MGGAC gives YCd2PO6 in R-3 a direction-averaged hole mass mh (harmonic mean) of 3.237 m0. MN15-L gives Ag4HF3 in Pm-3m a direction-averaged hole mass mh (harmonic mean) of 0.669 m0. LDA gives BaCdSe2O6 in R-3 a direction-averaged hole mass mh (harmonic mean) of 2.442 m0. mBEEF predicts that Ag6Au2Te3Se in R3 has a direction-averaged hole mass mh (harmonic mean) of 0.871 m0. PBEsol gives ordered Rb0.75K0.25H in Pm-3m a direction-averaged hole mass mh (harmonic mean) of 0.795 m0, a polycrystalline shear modulus in the Voigt-Reuss-Hill approximation of 9.48 GPa, a Young's modulus (Voigt–Reuss–Hill average) of 22.83 GPa, an elastic modulus C11 of 28.83 GPa, an elastic modulus C12 of 4.92 GPa and an elastic modulus C44 of 8.11 GPa. vdW-DF-C09 gives CaGa2O4 in Fd-3m a direction-averaged hole mass mh (harmonic mean) of 3.443 m0. LDA gives LuScSe2BrCl in Pmm2 (remark: doubtful) a direction-averaged hole mass mh (harmonic mean) of 0.513 m0. r2SCAN+SOC predicts that Li2AgCl3 in Immm has a direction-averaged hole mass mh (harmonic mean) of 1.438 m0. r2SCAN predicts that CoIr3Sb4S4 in R3 has a direction-averaged hole mass mh (harmonic mean) of 0.493 m0. TASK predicts that Tl2ZnF4 in I4/mmm has a direction-averaged hole mass mh (harmonic mean) of 1.863 m0. LMBJ predicts that SbAlO2S in P4mm has a direction-averaged hole mass mh (harmonic mean) of 0.526 m0. r2SCAN+D3(BJ) predicts that PtSeSO8 in Cm (remark: doubtful: two programs disagree under rVV10) has a direction-averaged hole mass mh (harmonic mean) of 4.594 m0.